Simulation summary

Compound  Symmetry  Case  Theory  Formation energy per atom [eV per atom]
triclinic Lu₂Hf₆O₁₅  P1, triclinic  no spin  r2SCANh  -3.8
BaCuFeS3  C2221  -  r2SCAN  -1.2
monoclinic Se₃Br₂  C2/m, monoclinic  -  r2SCAN+D4  0.0
trigonal CuB₉N₉I  P3, trigonal  -  r2SCAN+rVV10  -1.3
orthorhombic NSF₃  Pnma, orthorhombic  -  r2SCAN+D4  -0.9
tetragonal Ti₂ZnB₂  P4/mbm, tetragonal  -  r2SCAN  -0.7
monoclinic Sr₂CaMgSi₂  P2₁/m, monoclinic  -  r2SCAN  -0.5
rhombohedral Li₃La₂Bi₃  R3̄m, rhombohedral  -  r2SCAN+rVV10  -1.0
monoclinic TeI₆  P2₁/m, monoclinic  -  r2SCAN+rVV10  0.0
Co2RhPt2  I4mm  -  r2SCAN  -0.1
cubic BaTcO₃  Pm3̄m, cubic  -  HSE06  -2.3
orthorhombic LuCrB₄  Cmmm, orthorhombic  no spin  PBE  -0.7